Simulation summary

| Formula | Space group | Functional | Result |
|---|---|---|---|
| HfPd2Si8WZr4 | No. 8 | DFT (r2SCAN) | mean distance from W to its 7 nearest neighbours 2.654 Å |
| B4Fe3W | No. 7 | DFT (r2SCAN) | mean distance from W to its 7 nearest neighbours 2.245 Å; mean distance from Fe to its 7 nearest neighbours 2.224 Å |